{"compound": "trigonal francium hafnium chloride Fr2HfCl6", "space_group": "P-3m1", "method": "HSE06", "volume [Å³ per atom]": 33.9}
{"compound": "triclinic Al3SiCP2N", "space_group": "P1", "method": "PBEsol", "volume [Å³ per atom]": 14.8}